Compound, Symmetry, Method, Result
CaTiO3, R-3, DFT-r2SCAN, electron occupation of the 3d subshell per titanium atom 2.0; occupied Ti 3d band center relative to the valence band maximum -2.53 eV; electron occupation of the 2p subshell per oxygen atom 5.1; occupied O 2p band center relative to the valence band maximum -1.67 eV
C14H18N4O2S2Si, C2, r2SCAN+rVV10, electron occupation of the 2p subshell per nitrogen atom 3.8; occupied N 2p band center relative to the valence band maximum -4.63 eV; electron occupation of the 1s subshell per hydrogen atom 0.7; occupied H 1s band center relative to the valence band maximum -5.34 eV; electron occupation of the 3p subshell per silicon atom 1.3; occupied Si 3p band center relative to the valence band maximum -7.59 eV
Ca3PdGa3Si2, "P-62m, hexagonal", DFT-r2SCAN, electron occupation of the 4d subshell per palladium atom 9.3; centre of gravity of the occupied Pd 4d states with respect to the Fermi energy -3.16 eV; electron occupation of the 4s subshell per gallium atom 1.2; centre of gravity of the occupied Ga 4s states with respect to the Fermi energy -6.35 eV; electron occupation of the 4p subshell per gallium atom 2.4; centre of gravity of the occupied Ga 4p states with respect to the Fermi energy -2.93 eV
La5CoSi2, "Pbam, orthorhombic", DFT-r2SCAN, electron occupation of the 5d subshell per lanthanum atom 2.2; centre of gravity of the occupied La 5d states with respect to the Fermi energy -1.64 eV; electron occupation of the 4f subshell per lanthanum atom 0.2; centre of gravity of the occupied La 4f states with respect to the Fermi energy -1.28 eV; electron occupation of the 3d subshell per cobalt atom 7.9; centre of gravity of the occupied Co 3d states with respect to the Fermi energy -1.80 eV
Sc5Ga2Sb2, Cmce, DFT-r2SCAN, electron occupation of the 5s subshell per antimony atom 1.6; centre of gravity of the occupied Sb 5s states with respect to the Fermi energy -9.84 eV; electron occupation of the 5p subshell per antimony atom 4.0; centre of gravity of the occupied Sb 5p states with respect to the Fermi energy -2.99 eV
C2H3CdCl2N3S, "P2_1/c, monoclinic", r2SCAN+rVV10, electron occupation of the 1s subshell per hydrogen atom 0.5; occupied H 1s band center relative to the valence band maximum -7.44 eV; electron occupation of the 3p subshell per sulfur atom 3.7; occupied S 3p band center relative to the valence band maximum -3.60 eV; electron occupation of the 3p subshell per chlorine atom 5.7; occupied Cl 3p band center relative to the valence band maximum -1.64 eV
BaPbBr2F2, "P4mm, tetragonal", DFT-r2SCAN, electron occupation of the 4p subshell per bromine atom 5.6; occupied Br 4p band center relative to the valence band maximum -0.82 eV; electron occupation of the 2p subshell per fluorine atom 5.7; occupied F 2p band center relative to the valence band maximum -3.01 eV
CrGa4, "Im-3m, cubic", DFT-r2SCAN, electron occupation of the 3d subshell per chromium atom 5.6; centre of gravity of the occupied Cr 3d states with respect to the Fermi energy -1.29 eV; electron occupation of the 4s subshell per gallium atom 1.1; centre of gravity of the occupied Ga 4s states with respect to the Fermi energy -5.78 eV; electron occupation of the 4p subshell per gallium atom 1.9; centre of gravity of the occupied Ga 4p states with respect to the Fermi energy -3.04 eV
K2YNb5O15, "Cmmm, orthorhombic", DFT-r2SCAN, electron occupation of the 3p subshell per potassium atom 6.0; occupied K 3p band center relative to the valence band maximum -11.85 eV; electron occupation of the 4d subshell per yttrium atom 1.1; occupied Y 4d band center relative to the valence band maximum -3.33 eV; electron occupation of the 4d subshell per niobium atom 2.5; occupied Nb 4d band center relative to the valence band maximum -4.02 eV
Mg2FeO3, "P-1, triclinic", r2SCAN+U, electron occupation of the 3d subshell per iron atom 6.2; occupied Fe 3d band center relative to the valence band maximum -3.56 eV; electron occupation of the 2p subshell per oxygen atom 5.4; occupied O 2p band center relative to the valence band maximum -4.15 eV
Sr2FeHfO6, "C2/m, monoclinic", r2SCAN+U, electron occupation of the 3d subshell per iron atom 5.6; centre of gravity of the occupied Fe 3d states with respect to the Fermi energy -6.00 eV; electron occupation of the 5d subshell per hafnium atom 1.8; centre of gravity of the occupied Hf 5d states with respect to the Fermi energy -3.54 eV; electron occupation of the 2p subshell per oxygen atom 5.1; centre of gravity of the occupied O 2p states with respect to the Fermi energy -2.57 eV
Sc3NiB7, Cmcm, DFT-r2SCAN, electron occupation of the 3d subshell per scandium atom 1.9; centre of gravity of the occupied Sc 3d states with respect to the Fermi energy -2.73 eV; electron occupation of the 3d subshell per nickel atom 8.6; centre of gravity of the occupied Ni 3d states with respect to the Fermi energy -3.25 eV; electron occupation of the 2p subshell per boron atom 2.6; centre of gravity of the occupied B 2p states with respect to the Fermi energy -4.43 eV